First-principles data

AlZr2Se6 [R-3m]; r²SCAN+rVV10; formation enthalpy -1.29 eV atom⁻¹
Fe4Be21B3 [R-3m]; r²SCAN; formation enthalpy -0.04 eV atom⁻¹
NeRuAs2 [P-3m1], non-spin-polarized; r²SCAN+rVV10; formation enthalpy 0.06 eV atom⁻¹
Tl2Hg3Te4 [C2/c]; r²SCAN+rVV10; formation enthalpy -0.24 eV atom⁻¹